Calculated properties

[r²SCAN] a-InGaZnO4 at a low density of 5.24 g/cm³, O atom (bonded to 2 In and 1 Zn; 3.77 Å from the defect) at interstitial H (charge -1; as H on metal; nearest metals In at 1.8 Å, In at 2.8 Å, Ga at 3.0 Å, Zn at 3.2 Å and In at 3.3 Å) (remark: not checked against measurements; a learned potential made the glass; usually not the lowest form at this charge; includes a lasting rearrangement of the glass; without the cell's charged background, about 0.2 eV higher per unit of positive charge; with the core hole its sign may differ): initial-state O 1s binding-energy shift (relative to its element's mean in the defect-free film) = -0.77 eV, initial-state O 1s binding-energy shift (relative to the same atom without the defect) = -0.13 eV